Computed values

Q: What does r²SCAN give for Ba2LaSbO6 (R-3)?
A: The electron density of states mass is 1.5 m_e, the effective density of conduction states at 300 K is 4.7e+19 per cm³, the distance to the next conduction band is 0.54 eV, the hole mass is 4.6 m_e, the hole density of states mass is 13 m_e and the effective density of valence states at 300 K is 1.1e+21 per cm³.

Q: What does r²SCAN give for F6 Ga1 Li1 Mg1 (P42nm)?
A: The electron density of states mass is 0.62 m_e, the effective density of conduction states at 300 K is 1.2e+19 per cm³, the distance to the next conduction band is 1.38 eV, the hole mass is 3.6 m_e, the hole density of states mass is 3.3 m_e and the effective density of valence states at 300 K is 1.5e+20 per cm³.

Q: What does r²SCAN+rVV10 give for Tl4CeSe4 (C2/m)?
A: The electron density of states mass is 31 m_e, the effective density of conduction states at 300 K is 4.3e+21 per cm³, the distance to the next conduction band is 0.00 eV, the hole mass is 1.1 m_e, the hole density of states mass is 2.3 m_e and the effective density of valence states at 300 K is 8.9e+19 per cm³.

Q: What does r²SCAN+U+rVV10 give for Cs2CuFeBr6 (I4/mmm)?
A: The electron density of states mass is 1.8 m_e, the effective density of conduction states at 300 K is 6.2e+19 per cm³, the distance to the next conduction band of its spin is 0.45 eV, the hole mass is 0.65 m_e, the hole density of states mass is 1.8 m_e and the effective density of valence states at 300 K is 6.2e+19 per cm³.

Task: estimate the r²SCAN+rVV10 result for CsNa2LaCl6 (R3).
Answer: electron density of states mass 47 m_e, effective density of conduction states at 300 K 8.1e+21 per cm³, distance to the next conduction band 0.03 eV, hole mass 6.1 m_e, hole density of states mass 18 m_e and effective density of valence states at 300 K 1.9e+21 per cm³

Q: What does r²SCAN give for Cr4 Cu2 Mg1 S8 (R-3m)?
A: The electron density of states mass is 1.1 m_e, the effective density of conduction states at 300 K is 2.7e+19 per cm³, the distance to the next conduction band of its spin is 0.54 eV, the distance to the conduction bottom of the other spin is 0.28 eV, the hole mass is 2.5 m_e and the hole density of states mass is 3.3 m_e.

Q: What does r²SCAN give for Be1 Ca1 N3 Nb1 (P21/m)?
A: The electron density of states mass is 1.2 m_e, the effective density of conduction states at 300 K is 3.3e+19 per cm³, the distance to the next conduction band is 0.38 eV, the hole mass is 0.60 m_e, the hole density of states mass is 2.2 m_e and the effective density of valence states at 300 K is 8.2e+19 per cm³.

Task: estimate the r²SCAN+rVV10 result for Ag3TcCl7 (Cm).
Answer: electron density of states mass 4.8 m_e, effective density of conduction states at 300 K 2.7e+20 per cm³, distance to the next conduction band of its spin 0.04 eV, hole mass 3.1 m_e, hole density of states mass 2.9 m_e and effective density of valence states at 300 K 1.3e+20 per cm³

Q: What does r²SCAN give for Ce1 Cu1 S3 Tl1 (Cmcm)?
A: The electron density of states mass is 21 m_e, the effective density of conduction states at 300 K is 2.4e+21 per cm³, the distance to the next conduction band is 0.00 eV, the hole mass is 2.0 m_e, the hole density of states mass is 3.9 m_e and the effective density of valence states at 300 K is 2e+20 per cm³.

Task: estimate the r²SCAN+rVV10 result for (NH4)2CdNi(SCN)6 (P21/c).
Answer: electron density of states mass 16 m_e, effective density of conduction states at 300 K 1.7e+21 per cm³, distance to the next conduction band of its spin 0.00 eV, distance to the conduction bottom of the other spin 0.37 eV, hole mass 2.9 m_e and hole density of states mass 1.9 m_e

Q: What does r²SCAN give for FrTaF6 (R-3)?
A: The electron density of states mass is 25 m_e, the effective density of conduction states at 300 K is 3.2e+21 per cm³, the distance to the next conduction band is 0.00 eV, the hole mass is 18 m_e, the hole density of states mass is 39 m_e and the effective density of valence states at 300 K is 6e+21 per cm³.

Q: What does r²SCAN give for Ba1 F8 Y2 (I-42m)?
A: The electron density of states mass is 0.56 m_e, the effective density of conduction states at 300 K is 1.1e+19 per cm³, the distance to the next conduction band is 1.05 eV, the hole density of states mass is 36 m_e, the effective density of valence states at 300 K is 5.5e+21 per cm³ and the distance to the next valence band is 0.00 eV.

Q: What does r²SCAN give for Ca2SiF8 (C2/m)?
A: The electron density of states mass is 0.60 m_e, the effective density of conduction states at 300 K is 1.2e+19 per cm³, the distance to the next conduction band is 1.16 eV, the hole mass is 8.0 m_e, the hole density of states mass is 13 m_e and the effective density of valence states at 300 K is 1.1e+21 per cm³.

Task: estimate the r²SCAN+U result for O′3-type Na3Co2SbO6.
Answer: electron density of states mass 0.29 m_e, effective density of conduction states at 300 K 4e+18 per cm³, distance to the next conduction band of its spin 1.00 eV, distance to the conduction bottom of the other spin 0.13 eV, hole mass 14 m_e and hole density of states mass 14 m_e

Q: What does r²SCAN+rVV10 give for Mg3CdSe4 (P-43m)?
A: The electron density of states mass is 0.20 m_e, the effective density of conduction states at 300 K is 2.2e+18 per cm³, the distance to the next conduction band is 1.07 eV, the hole mass is 1.2 m_e, the hole density of states mass is 4.2 m_e and the effective density of valence states at 300 K is 2.1e+20 per cm³.

Q: What does r²SCAN+rVV10 give for C3H5N3O4S (P-1)?
A: The electron density of states mass is 6.6 m_e, the effective density of conduction states at 300 K is 4.3e+20 per cm³, the distance to the next conduction band is 0.05 eV, the hole mass is 6.5 m_e, the hole density of states mass is 6.9 m_e and the effective density of valence states at 300 K is 4.5e+20 per cm³.

Q: What does r²SCAN+rVV10 give for C15H30O4 (P1)?
A: The electron density of states mass is 1.3 m_e, the effective density of conduction states at 300 K is 3.7e+19 per cm³, the distance to the next conduction band is 0.87 eV, the hole mass is 7.9 m_e, the hole density of states mass is 9.2 m_e and the effective density of valence states at 300 K is 7e+20 per cm³.

Task: estimate the r²SCAN result for thiospinel Co2FeS4.
Answer: electron density of states mass 3.0 m_e, effective density of conduction states at 300 K 1.3e+20 per cm³, distance to the next conduction band of its spin 0.00 eV, hole mass 1.0 m_e, hole density of states mass 3.7 m_e and effective density of valence states at 300 K 1.8e+20 per cm³

Task: estimate the r²SCAN result for Ba3Sn2 (P43212).
Answer: electron density of states mass 3.7 m_e, effective density of conduction states at 300 K 1.8e+20 per cm³, distance to the next conduction band 0.00 eV, hole mass 2.0 m_e, hole density of states mass 3.9 m_e and effective density of valence states at 300 K 1.9e+20 per cm³

Q: What does r²SCAN give for TlYO3 (R-3)?
A: The electron density of states mass is 0.40 m_e, the effective density of conduction states at 300 K is 6.2e+18 per cm³, the distance to the next conduction band is 2.29 eV, the hole mass is 3.2 m_e, the hole density of states mass is 12 m_e and the effective density of valence states at 300 K is 1.1e+21 per cm³.

Task: estimate the r²SCAN+rVV10 result for C24H32N2O4 (P-1).
Answer: electron density of states mass 5.9 m_e, effective density of conduction states at 300 K 3.6e+20 per cm³, distance to the next conduction band 0.45 eV, hole mass 3.2 m_e, hole density of states mass 4.2 m_e and effective density of valence states at 300 K 2.2e+20 per cm³

Q: What does r²SCAN+U give for F6 Mn1 Na1 Rb2 (I4/mmm)?
A: The electron density of states mass is 5.6 m_e, the effective density of conduction states at 300 K is 3.3e+20 per cm³, the distance to the conduction bottom of the other spin is 2.11 eV, the hole mass is 11 m_e, the hole density of states mass is 7.0 m_e and the effective density of valence states at 300 K is 4.6e+20 per cm³.

Task: estimate the r²SCAN+rVV10 result for Br8 Pu1 Rb3 Tl3 (R-3m).
Answer: electron density of states mass 0.44 m_e, effective density of conduction states at 300 K 7.3e+18 per cm³, distance to the next conduction band of its spin 0.29 eV, distance to the conduction bottom of the other spin 0.05 eV, hole density of states mass 19 m_e and effective density of valence states at 300 K 2e+21 per cm³

Task: estimate the r²SCAN+rVV10 result for TlAuCl4 (C2/c).
Answer: electron density of states mass 6.1 m_e, effective density of conduction states at 300 K 3.7e+20 per cm³, distance to the next conduction band 0.00 eV, hole mass 2.1 m_e, hole density of states mass 4.2 m_e and effective density of valence states at 300 K 2.2e+20 per cm³